{"compound": "In3P2As", "space_group": "P63mc", "system": "(10-10) surface, 3.6 Å film", "method": "HSEsol", "valence band maximum below the vacuum level [eV]": 5.63}
{"compound": "Fe5O8", "space_group": "C2/m, no. 12", "system": "(110) surface, t_film = 4.8 Å", "method": "r²SCAN+rVV10", "valence band maximum below the vacuum level [eV]": 5.74}
{"compound": "AuAlS2", "space_group": "P42/m", "system": "(101) surface, 12.5 Å film", "method": "GGA-PBEsol", "valence band maximum below the vacuum level [eV]": 6.25}
{"compound": "CdHg3S2Te2", "space_group": "R3m, no. 160", "system": "(11-20) surface, t_film = 8.7 Å", "method": "HISS", "valence band maximum below the vacuum level [eV]": 6.04}
{"compound": "In2Ga2BAs5", "space_group": "I-4m2", "system": "(100) surface, 5.9 Å film", "method": "HISS", "valence band maximum below the vacuum level [eV]": 4.99}
{"compound": "AcSbOSe2", "space_group": "P4/nmm, no. 129", "system": "2D form, 1-layer slab", "method": "r²SCAN+rVV10", "valence band maximum below the vacuum level [eV]": 5.16}
{"compound": "PbS", "space_group": "P63/mmc", "system": "(11-20) surface, 8.1 Å film", "method": "GGA-PBEsol", "valence band maximum below the vacuum level [eV]": 4.47, "lab value": "PbS (Fm-3m): ionisation energy = 5 eV (photoemission threshold)"}
{"compound": "Rb4GaI5", "space_group": "I4, no. 79", "system": "(100) surface, t_film = 11.2 Å", "method": "WC", "valence band maximum below the vacuum level [eV]": 4.91}
{"compound": "Ga3NPSb", "space_group": "P3m1, no. 156", "system": "(11-20) surface, t_film = 5.6 Å", "method": "GGA-PBEsol", "valence band maximum below the vacuum level [eV]": 4.82}
{"compound": "ZrBrCl", "system": "Se-on-Cl substitution in a sheet, Se doping level: 8.33%", "method": "HSE", "remark": "doubtful: the step to a band edge, which was taken from another method's bands, may not hold here", "valence band maximum below the vacuum level [eV]": 4.89}
{"compound": "RbGaPH", "space_group": "P3m1", "system": "(11-20) surface, 7.9 Å film", "method": "LDA", "valence band maximum below the vacuum level [eV]": 3.69}
{"compound": "Hf2TiS6", "system": "neutral S antisite on the Hf site in a sheet, 36-atom host supercell", "method": "r²SCAN+D3(BJ)", "remark": "doubtful", "valence band maximum below the vacuum level [eV]": 6.59}
{"compound": "K4AgCl5", "space_group": "I4, no. 79", "system": "(110) surface, t_film = 13.5 Å", "method": "r²SCAN", "valence band maximum below the vacuum level [eV]": 4.72}
{"compound": "Bi4Sb2SeTe8", "space_group": "Cm, no. 8", "system": "2D form, 1-layer slab", "method": "rev-vdW-DF2", "remark": "doubtful", "valence band maximum below the vacuum level [eV]": 5.47}
{"compound": "Bi2InS4I", "space_group": "C2/m, no. 12", "system": "(010) surface, t_film = 9.8 Å", "method": "HSE", "valence band maximum below the vacuum level [eV]": 6.22}
{"compound": "K2AgAuTe2", "space_group": "P-6m2, no. 187", "system": "(11-20) surface, t_film = 7.0 Å", "method": "HSE", "valence band maximum below the vacuum level [eV]": 4.97}